HSE predicts that the (11-20) surface of RbBrF6 in R-3m (11.7 Å film) has an IP of 8.92 eV.
MS0 predicts that the (110) surface of GaAlSb2 in I-42d (8.7 Å film) has an IP of 4.92 eV.
rev-vdW-DF2 predicts that an atomically thin sheet of rhombohedral CaBi2O4 in R-3m (2 monolayers) has an IP of 4.62 eV.
r²SCAN gives the (010) surface plane of monoclinic Ba3Mg2As4 in C2/m (6.8 Å thick) an IP of 2.99 eV.